- alpha-Al2O3, iron at the aluminum position, charge 0, spin 5/2, about C3 symmetry, nucleus: Al with 6 O at 1.85 to 1.98 Å, 3.47 Å from the atom with the most spin, mean of 3 alike: HSE06 (remark: the isotropic part lacks core polarization) isotropic ²⁷Al hyperfine coupling a 0.99 MHz, axial ²⁷Al hyperfine coupling b (A∥ = a + 2b) 0.58 MHz